Computed values

r2SCAN on HSE06 geometries predicts that Tc on Hf's site in monoclinic HfO2 in P21/c (charge +2, spin 1/2, about C1 symmetry, nucleus: O with 1 Tc at 1.82 Å and 2 Hf at 2.24 to 2.25 Å, 1.82 Å from the atom with the most spin) (remark: in a test radical the isotropic part was over 25% off the all-electron value) has a ¹⁷O isotropic hyperfine coupling constant of -1.70 MHz and an axial component of the ¹⁷O hyperfine tensor, (A∥ − A_iso)/2 of -11.4 MHz. hybrid DFT (HSE06) gives a substitutional carbon impurity at the aluminum site neighboring a substitutional zinc impurity at the aluminum site in α-Al₂O₃ in R-3c (charge +1, spin 1/2, about C1 symmetry, nucleus: O with 4 Al at 1.84 to 1.98 Å, 2.63 Å from the atom with the most spin) a ¹⁷O isotropic hyperfine coupling constant of -1.86 MHz, an axial component of the ¹⁷O hyperfine tensor, (A∥ − A_iso)/2 of -3.84 MHz, an electric quadrupole interaction constant eQV_zz/h of O-17 of 2.25 MHz, an asymmetry parameter η of 0.40, a spin-up minus spin-down electron count in the atom's Voronoi cell of 0.019 electrons and a p-projected spin magnetization within the atom's PAW sphere of 0.017 electrons.